First-principles data

## Ti (space group P6_3/mmc, No. 194), freestanding 2.32 nm thick membrane with (0001) surface orientation, made, 10 atomic layers, 300 K, current along [11-20]
r2SCAN results
remark: not checked against measurements; magnetic here, unlike the bulk, perhaps spuriously; functionals differ widely on its moments
ballistic conductance per unit width: 17.2 G₀/nm
ballistic Landauer conductance per cross-sectional area G/A: 0.576 ×10¹⁵ S/m²
ballistic conductance per area normalized to the bulk value: 0.941
(σ/τ)/(σ/τ)_bulk at equal constant τ: 0.846
relative contribution of the majority spin channel to the total ballistic conductance: 56 %